Q: What does vdW-DF2 give for Al(NMe2)3 adsorbed on bare Ru(0001) (molecularly adsorbed at 0.99 per nm²) (remark: the same calculation in r2SCAN+rVV10 missed its lab check; counts from the monomer, though the vapour can be largely dimers)?
A: The adsorption energy (negative if bound) is -1.91 eV.

Task: estimate the PBE0-D3(BJ)/SMD//B3LYP-D4 result for the aqueous reaction H2O + Te(GeH3)(GeH2OH) → TeH(GeH3) + GeH2(OH)2 (undissociated molecules at 1 mol/L in pure water, no explicit solvent) (remark: checked against only a few measurements).
Answer: Gibbs energy of reaction at 25 °C 28.8 kJ/mol